First-principles data

At the harmonic transition-state theory on optB88-vdW//rev-vdW-DF2 level, the H-elimination step cyclo[C(CHC)CHCHCHCHCH]* → cyclo[C(CHC)CHCCHCHCH]* + H* on an Ru(10-11) slab (remark: the same calculation in rev-vdW-DF2 missed its lab check on barriers) shows a 200 °C forward rate constant, log10(k/s⁻¹) of 4.8, a 300 °C forward rate constant, log10(k/s⁻¹) of 6.3, a 400 °C forward rate constant, log10(k/s⁻¹) of 7.3 and a log10 of the backward rate constant in site⁻¹ s⁻¹ at 300 °C and unit coverages of 8.0.

According to harmonic transition-state theory on r²SCAN+rVV10//rev-vdW-DF2, the H-elimination step cyclo[CCCHCH(O)CHCH]* → cyclo[CCCCHCH(O)CH]* + H* on an Mo(110) slab (remark: the same calculation in rev-vdW-DF2 missed its lab check on barriers) has a 200 °C forward rate constant, log10(k/s⁻¹) of 0.9, a 300 °C forward rate constant, log10(k/s⁻¹) of 3.1, a 400 °C forward rate constant, log10(k/s⁻¹) of 4.6 and a log10 of the backward rate constant in site⁻¹ s⁻¹ at 300 °C and unit coverages of 3.4.

At the harmonic transition-state theory on RPBE//rev-vdW-DF2 level, SiFI* dissociation to SiI* + F* on the NiSi(111) surface exposing both Ni and Si (remark: the surface itself rearranges; an adsorbate has partly split) shows a 200 °C forward rate constant, log10(k/s⁻¹) of 4.5, a 300 °C forward rate constant, log10(k/s⁻¹) of 5.9 and a 400 °C forward rate constant, log10(k/s⁻¹) of 6.9.

At the harmonic transition-state theory on rev-vdW-DF2 level, the reaction AlH2(acac)* → AlH(acac)* + H* on Al/Ni-terminated NiAl(110) (acac: acetylacetonate) (remark: this method missed its lab check on barriers) shows a 200 °C forward rate constant, log10(k/s⁻¹) of 13.0, a 300 °C forward rate constant, log10(k/s⁻¹) of 13.1, a 400 °C forward rate constant, log10(k/s⁻¹) of 13.1, a log10 of the backward rate constant in site⁻¹ s⁻¹ at 300 °C and unit coverages of 11.5 and a base-10 logarithm of the reactive sticking coefficient at 300 °C of 0.0.

According to harmonic transition-state theory on rev-vdW-DF2, the reaction Rh(acac)(CO)2* → Rh(CH3C(O)CHC(CH2)O)(CO)2* + H* on Rh(111) (acac: acetylacetonate) (remark: this method missed its lab check on barriers) has a 200 °C forward rate constant, log10(k/s⁻¹) of 10.5, a 300 °C forward rate constant, log10(k/s⁻¹) of 10.9, a 400 °C forward rate constant, log10(k/s⁻¹) of 11.2, a log10 of the backward rate constant in site⁻¹ s⁻¹ at 300 °C and unit coverages of 6.5 and a base-10 logarithm of the reactive sticking coefficient at 300 °C of 0.0.

At the harmonic transition-state theory on rev-vdW-DF2 level, the reaction SiH3CH3* → SiH2CH3* + H* on Si-terminated NiSi2(111) (remark: this method missed its lab check on barriers) shows a 200 °C forward rate constant, log10(k/s⁻¹) of 4.8, a 300 °C forward rate constant, log10(k/s⁻¹) of 6.0, a 400 °C forward rate constant, log10(k/s⁻¹) of 6.9, a log10 of the backward rate constant in site⁻¹ s⁻¹ at 300 °C and unit coverages of 0.4 and a base-10 logarithm of the reactive sticking coefficient at 300 °C of -6.6.

At the harmonic transition-state theory on optB88-vdW//rev-vdW-DF2 level, the reaction HfNBr2* → HfBr2* + N* on Hf/N-terminated HfN(100) (remark: the same calculation in rev-vdW-DF2 missed its lab check on barriers; the program warned about an electronic state) shows a 200 °C forward rate constant, log10(k/s⁻¹) of -19.5, a 300 °C forward rate constant, log10(k/s⁻¹) of -13.8, a 400 °C forward rate constant, log10(k/s⁻¹) of -9.9 and a log10 of the backward rate constant in site⁻¹ s⁻¹ at 300 °C and unit coverages of 6.7.

At the harmonic transition-state theory on RPBE//rev-vdW-DF2 level, the reaction Ir(CH2CHCHCH2)(Cp)* → Ir(CH2CHCHCH2)* + (Cp)* on Ir(211) (remark: the saddle has no imaginary mode on a rigid slab; the barrier may be far too high, as the path may not begin at the reactant's lowest pose; DFT didn't follow the whole path) shows a 200 °C forward rate constant, log10(k/s⁻¹) of 6.5, a 300 °C forward rate constant, log10(k/s⁻¹) of 7.6, a 400 °C forward rate constant, log10(k/s⁻¹) of 8.4, a log10 of the backward rate constant in site⁻¹ s⁻¹ at 300 °C and unit coverages of -11.3 and a base-10 logarithm of the reactive sticking coefficient at 300 °C of 0.0.

According to harmonic transition-state theory on rev-vdW-DF2, the reaction Al(CH3CH(CH2)CH3)3F* → Al(CH3CH(CH2)CH3)3* + F* on Al-terminated γ-TiAl(110) (remark: this method missed its lab check on barriers; only an estimate, as no saddle converged) has a 200 °C forward rate constant, log10(k/s⁻¹) of 1.5, a 300 °C forward rate constant, log10(k/s⁻¹) of 3.5, a 400 °C forward rate constant, log10(k/s⁻¹) of 4.9 and a log10 of the backward rate constant in site⁻¹ s⁻¹ at 300 °C and unit coverages of 9.8.

According to harmonic transition-state theory on optB88-vdW//rev-vdW-DF2, the reaction Al(C2H5)3Cl* → Al(C2H5)3* + Cl* on Al-terminated Al3Ti(110) (remark: the same calculation in rev-vdW-DF2 missed its lab check on barriers; only an estimate, as no saddle converged; a reactant or product has no intact minimum; further bonds break past the saddle) has a 200 °C forward rate constant, log10(k/s⁻¹) of 8.9, a 300 °C forward rate constant, log10(k/s⁻¹) of 9.7 and a 400 °C forward rate constant, log10(k/s⁻¹) of 10.2.

At the harmonic transition-state theory on rev-vdW-DF2 level, Al–F bond scission on Al-terminated RuAl(100) (*Al(N(CH₃)₂)F₂ → *Al(N(CH₃)₂)F + *F) (remark: this method missed its lab check on barriers) shows a 200 °C forward rate constant, log10(k/s⁻¹) of 1.4, a 300 °C forward rate constant, log10(k/s⁻¹) of 3.4, a 400 °C forward rate constant, log10(k/s⁻¹) of 4.8, a log10 of the backward rate constant in site⁻¹ s⁻¹ at 300 °C and unit coverages of 8.8 and a base-10 logarithm of the reactive sticking coefficient at 300 °C of 0.0.

At the harmonic transition-state theory on RPBE//rev-vdW-DF2 level, the reaction Mo(C6H6)* → Mo(cyclo[CCHCHCHCHCH])* + H* on Mo/N-terminated β-Mo2N(001) shows a 200 °C forward rate constant, log10(k/s⁻¹) of 3.1, a 300 °C forward rate constant, log10(k/s⁻¹) of 4.6, a 400 °C forward rate constant, log10(k/s⁻¹) of 5.8 and a log10 of the backward rate constant in site⁻¹ s⁻¹ at 300 °C and unit coverages of 7.1.

At the harmonic transition-state theory on optB88-vdW//rev-vdW-DF2 level, Si₃H₈(ads) → SiH₃SiH₂(ads) + SiH₃(ads) on C49-TiSi₂(021) (Si termination, a < c < b) (remark: the same calculation in rev-vdW-DF2 missed its lab check on barriers; an adsorbate has partly split; further bonds break past the saddle) shows a 200 °C forward rate constant, log10(k/s⁻¹) of 11.3, a 300 °C forward rate constant, log10(k/s⁻¹) of 11.6 and a 400 °C forward rate constant, log10(k/s⁻¹) of 11.8.

According to harmonic transition-state theory on RPBE//rev-vdW-DF2, the reaction Ni(Cp)* + H* → Ni* + CpH* on Ni-terminated δ-Ni2Si(100) (axes b < a < c) (remark: the saddle is only one stage's, and another may be higher; DFT didn't follow the whole path) has a log10 of the forward rate coefficient in s⁻¹ per surface site at 200 °C, for unit coverages of the reactants of 5.5, a log10 of the forward rate coefficient in s⁻¹ per surface site at 300 °C, for unit coverages of the reactants of 6.7, a log10 of the forward rate coefficient in s⁻¹ per surface site at 400 °C, for unit coverages of the reactants of 7.6 and a log10 of the backward rate constant in site⁻¹ s⁻¹ at 300 °C and unit coverages of 7.2.

According to harmonic transition-state theory on r²SCAN+rVV10//rev-vdW-DF2, the surface dissociation step CH(ad) → C(ad) + H(ad) on CoSi(100), Co/Si termination (remark: the same calculation in rev-vdW-DF2 missed its lab check on barriers; the slab's lower magnetic state isn't used) has a 200 °C forward rate constant, log10(k/s⁻¹) of -6.4, a 300 °C forward rate constant, log10(k/s⁻¹) of -3.0 and a 400 °C forward rate constant, log10(k/s⁻¹) of -0.5.

At the harmonic transition-state theory on optB88-vdW//rev-vdW-DF2 level, the reaction Ni(iPr-dad)* → Ni* + iPr-dad* on Ni(111) (iPr-dad: 1,4-diisopropyl-1,4-diazabutadiene) (remark: the same calculation in rev-vdW-DF2 missed its lab check on barriers) shows a 200 °C forward rate constant, log10(k/s⁻¹) of 4.6, a 300 °C forward rate constant, log10(k/s⁻¹) of 6.0, a 400 °C forward rate constant, log10(k/s⁻¹) of 7.0 and a log10 of the backward rate constant in site⁻¹ s⁻¹ at 300 °C and unit coverages of 10.1.

According to harmonic transition-state theory on rev-vdW-DF2, the Cu(111) surface reaction AlH₃(N(CH₃)₃) → AlH₃ + N(CH₃)₃ (all species adsorbed) (remark: this method missed its lab check on barriers; it probably has a faster way to split) has a 200 °C forward rate constant, log10(k/s⁻¹) of 6.1, a 300 °C forward rate constant, log10(k/s⁻¹) of 7.4, a 400 °C forward rate constant, log10(k/s⁻¹) of 8.3, a log10 of the backward rate constant in site⁻¹ s⁻¹ at 300 °C and unit coverages of 10.1 and a base-10 logarithm of the reactive sticking coefficient at 300 °C of 0.0.

According to harmonic transition-state theory on rev-vdW-DF2, the reaction WCl* + H* → W* + HCl* on W(110) (remark: this method missed its lab check on barriers; only an estimate, as no saddle converged) has a log10 of the forward rate coefficient in s⁻¹ per surface site at 200 °C, for unit coverages of the reactants of -11.0, a log10 of the forward rate coefficient in s⁻¹ per surface site at 300 °C, for unit coverages of the reactants of -6.4, a log10 of the forward rate coefficient in s⁻¹ per surface site at 400 °C, for unit coverages of the reactants of -3.4 and a log10 of the backward rate constant in site⁻¹ s⁻¹ at 300 °C and unit coverages of 13.1.

At the harmonic transition-state theory on rev-vdW-DF2 level, AlClI₃* → AlI₃* + Cl* on the Al-terminated θ-CuAl₂(001) surface (remark: this method missed its lab check on barriers; an adsorbate has partly split; no saddle was found on the path) shows a 200 °C forward rate constant, log10(k/s⁻¹) of 13.0, a 300 °C forward rate constant, log10(k/s⁻¹) of 13.1 and a 400 °C forward rate constant, log10(k/s⁻¹) of 13.1.

According to harmonic transition-state theory on r²SCAN+rVV10//rev-vdW-DF2, the reaction Ti(CH3CH(CH3)O)4(NH3)* → Ti(CH3CH(CH3)O)4(NH2)* + H* on N/Ti-terminated TiN(100) (remark: the same calculation in rev-vdW-DF2 missed its lab check on barriers; the barrier may be too low, as DFT didn't follow the whole path) has a 200 °C forward rate constant, log10(k/s⁻¹) of -11.0, a 300 °C forward rate constant, log10(k/s⁻¹) of -6.7, a 400 °C forward rate constant, log10(k/s⁻¹) of -3.7 and a log10 of the backward rate constant in site⁻¹ s⁻¹ at 300 °C and unit coverages of -10.0.

According to harmonic transition-state theory on optB88-vdW//rev-vdW-DF2, splitting of chemisorbed SiHF₃ into adsorbed SiF₃ and a hydrogen adatom on Si-terminated Mo₃Si(110) (remark: the same calculation in rev-vdW-DF2 missed its lab check on barriers) has a 200 °C forward rate constant, log10(k/s⁻¹) of 13.0, a 300 °C forward rate constant, log10(k/s⁻¹) of 13.1, a 400 °C forward rate constant, log10(k/s⁻¹) of 13.1, a log10 of the backward rate constant in site⁻¹ s⁻¹ at 300 °C and unit coverages of 12.4 and a base-10 logarithm of the reactive sticking coefficient at 300 °C of 0.0.

At the harmonic transition-state theory on rev-vdW-DF2 level, Cl atom transfer from adsorbed MoO₂Cl₂ to the Si-terminated (112) surface of tetragonal MoSi₂, leaving MoO₂Cl* (remark: this method missed its lab check on barriers) shows a 200 °C forward rate constant, log10(k/s⁻¹) of 10.9, a 300 °C forward rate constant, log10(k/s⁻¹) of 11.2, a 400 °C forward rate constant, log10(k/s⁻¹) of 11.4 and a base-10 logarithm of the reactive sticking coefficient at 300 °C of 0.0.

At the harmonic transition-state theory on optB88-vdW//rev-vdW-DF2 level, the reaction Ru(dmbd)(CO)3* → Ru(CO)3* + dmbd* on Ru/Si-terminated CsCl-type RuSi(110) (dmbd: 2,3-dimethylbutadiene) (remark: the same calculation in rev-vdW-DF2 missed its lab check on barriers; the path may rise further; only an estimate, as no saddle converged) shows a 200 °C forward rate constant, log10(k/s⁻¹) of 5.6, a 300 °C forward rate constant, log10(k/s⁻¹) of 6.7, a 400 °C forward rate constant, log10(k/s⁻¹) of 7.5, a log10 of the backward rate constant in site⁻¹ s⁻¹ at 300 °C and unit coverages of -5.7 and a base-10 logarithm of the reactive sticking coefficient at 300 °C of -3.3.